## GeSi2N4 (Pm, No. 6), neutral point defect V_N (site 5 of 8), 28-atom simulation cell, with respect to the elemental phases
PBEsol results
remark: doubtful
defect formation energy: 5.56 eV

## platinum diarsenide (P-3m1, No. 164), neutral point defect As_Pt, 27-atom cell, As-rich growth conditions
r2SCAN+rVV10 results
remark: doubtful: it includes the strain energy of another functional's geometry
defect formation energy: 0.47 eV

## BaCaGa4O8 (Imm2, No. 44), neutral point defect V_Ga, 28-atom simulation cell, with respect to the elemental phases
PBEsol results
defect formation energy: 9.67 eV

## Mg6CdZnO8 (P4/mmm, No. 123), neutral point defect V_Mg (site 1 of 3), 32-atom simulation cell, with respect to the elemental phases
PW91 results
remark: doubtful: it includes the strain energy of another functional's geometry
defect formation energy: 7.37 eV

## zirconium(IV) nitride (I41/amd, No. 141), neutral point defect V_Zr (6-fold site), 28-atom cell, N-rich growth conditions
LDA results
remark: doubtful: it includes the strain energy of another functional's geometry
defect formation energy: 7.14 eV

## Ge3Si2 (Cm, No. 8), neutral point defect V_Si (site 3 of 4), 30-atom cell, Si-rich growth conditions
MACE-MPA-0 (machine-learned potential) results
defect formation energy: 2.60 eV

## lacunar spinel GaTa4Se8, neutral point defect Ga_Se (3-fold site), 26-atom simulation cell, with respect to the elemental phases
LAK results
remark: doubtful: it includes the strain energy of another functional's geometry
defect formation energy: 2.71 eV

## Mg2Zn2SiGeS8 (C2/m, No. 12), neutral point defect V_S (next to 1 Mg, 1 Si and 2 Zn), 28-atom simulation cell, with respect to the elemental phases
LDA results
remark: doubtful: it includes the strain energy of another functional's geometry
defect formation energy: 1.25 eV